Computed values

- Se5TaV [I4mm]: PBEsol volume 36.1 Å³ per atom
- HfTe2, nanosheet: PBE E_vac − EF 4.74 eV
- rhombohedral BaO3Ti [R3m], ε_biax = -1.5% in the (0001) plane: GLLB-SC theoretical lowest direct band-gap energy E_dir 4.810 eV [expt.: unstrained BaO3Ti (tetragonal, P4mm): smallest direct gap 3.05 eV (single crystal, 298 K, from k^2 extrapolation, optical absorption edge)]
- ReS4Tl [I41/amd]: PBE volume 31.5 Å³ per atom
- Al2NbO8Ta [Cm], ε_biax = +1.5% in the (001) plane: MACE-MPA-0+D3(BJ) (machine-learned potential) volume 12.3 Å³ per atom
- AlNbO4 [Imm2], +3% biaxial strain in the (001) plane: PBEsol (remark: doubtful) conduction-band effective mass 1.37 m_e
- Co2IP [P-6m2]: PBE electronic density of states near the Fermi level (within about 0.2 eV) 0.809 states/eV per atom, mean carrier speed at the Fermi energy 2.924 10⁵ m/s
- La2LuO6Y [P3m1]: PBEsol conduction-band effective mass 1.03 m_e
- InGa3Te4 [P3m1]: HSE06@PBE theoretical band gap Eg 0.68 eV
- BIn2Sb3 [Imm2], -2.4% strain applied along the [001] axis: PBEsol volume 27.9 Å³ per atom
- CaMg2N2 [P-3m1]: PBE hole effective mass (harmonic mean over directions) 0.493 m_e, isotropic shear modulus μ (Hill approximation) 73.12 GPa, E_Hill 176.9 GPa, C11 212.1 GPa, C12 60.12 GPa
- O2Ti(B) [C2/m], under biaxial strain of +3% in the (001) plane, other dimensions fixed: Buckingham (force field) energy relative to the unstrained structure 25.88 meV per atom, average of the two in-plane principal stresses (tension taken as positive) 10.56 GPa
- GaIn2O6Sc [R3]: r2SCAN volume 11.7 Å³ per atom
- HfSi2 [Fddd], using the VSi2 cell parameters: PBE electronic density of states near the Fermi level (within about 0.2 eV) 0.264 states/eV per atom
- Bi2IO4Pr [P4/mmm], at 12 GPa: PBEsol magnetic moment per atom 0.23 μB per atom
- Ge4Pb2SiSn [Amm2]: LDA volume 26.4 Å³ per atom